1. orthorhombic Ag3CuAu2Sn2 in Amm2: SevenNet-0 (machine-learned potential) (remark: without LO-TO splitting) ω_max(Γ) 145 cm⁻¹
2. orthorhombic Hg2ZnSSe2 in Imm2: Stillinger-Weber (force field) (remark: without LO-TO splitting) ω_max(Γ) 419 cm⁻¹
3. trigonal Sc3As2S in P-3m1: r2SCAN meta-GGA resistivity ρ at 300 K 19 uOhm cm
4. tetragonal NiCoS2 in P-4m2, +1.5% uniaxial deformation along [100], cell otherwise fixed: PBEsol+DMFT largest persistent d-electron local moment in the paramagnet 0.511 μ_B, largest instantaneous d-electron local moment 1.621 μ_B, quasiparticle mass enhancement 1.539
5. Al2SnS in I-42d: r2SCAN meta-GGA calculated energy gap 1.2 eV
6. monoclinic Rb2SnCl2I4 in C2/m: HSE06 hybrid DFT me* 0.47 m0
7. hexagonal Si5C in P-6m2, -1% [1-100] uniaxial strain: PET-OMAD-S (machine-learned potential) wavenumber of the lowest-lying optical phonon at the Brillouin zone centre (negative if imaginary) 63.25 cm⁻¹
8. CaZr2TeO8 in Cmmm, +3% biaxial strain in the (001) plane: SevenNet-l3i5+D3(BJ) (machine-learned potential) wavenumber of the lowest-lying optical phonon at the Brillouin zone centre (negative if imaginary) 93.99 cm⁻¹
9. monoclinic ScInGa2N4 in Cm: DFT (PBEsol) formation enthalpy -0.5 eV atom⁻¹
10. CaGaAlSe2S2 in P21: HSE06 hybrid DFT formation enthalpy -1.3 eV atom⁻¹
11. tetragonal TiWGe in P4/nmm: mBEEF formation enthalpy 0.0 eV atom⁻¹
12. In2Al2As3Sb in R3m: HSE06 hybrid DFT formation enthalpy -0.4 eV atom⁻¹
13. triclinic AgGaP2Se5S in P1: rVV10 wavenumber of the lowest-lying optical phonon at the Brillouin zone centre (negative if imaginary) 27.75 cm⁻¹
14. NbSi2 in Cmcm: rVV10 mean density of states in a window of roughly ±0.2 eV centred on EF 0.436 states/eV per atom
15. tetragonal Sr3Sc2O7 in I4/mmm: MACE-MPA-0 (machine-learned potential) bulk modulus K 107 GPa
16. tetragonal HfPt2 in I4/mmm: r2SCAN meta-GGA in-plane ρ0 × λ (⊥ c) 12.81 10⁻¹⁶ Ω m², ρλ product along [001] 12.65 10⁻¹⁶ Ω m²
17. orthorhombic HfGe in Cmcm: PET-OMAD-S (machine-learned potential) volume 18 A^3/atom
18. NaLiGa2S4 in I-4: r2SCAN meta-GGA volume 22 A^3/atom
19. hexagonal Ba3GaN3 in P6_3/m: DFT-LDA volume 22 A^3/atom
20. cubic LaYGaAl in F-43m: HSE12 wavenumber of the lowest-lying optical phonon at the Brillouin zone centre (negative if imaginary) 139.2 cm⁻¹
21. trigonal Ti3TaGa2C2 in P3m1: HSE06 hybrid DFT formation enthalpy -0.9 eV atom⁻¹
22. orthorhombic Lu2S3 in Fddd: HSE06 hybrid DFT calculated energy gap 2.5 eV; vs expt.: Lu2S3 (corundum, R-3c): band gap = 3.18 eV
23. rhombohedral LaNi2Ga in R-3m, keeping the LaNi2Si lattice: rev-vdW-DF2 average vF 4.167 10⁵ m/s
24. tetragonal Cs2ZnCl2Br2 in I4/mmm: WC (remark: doubtful) hole eff. mass (directional harmonic avg.) 2.034 m0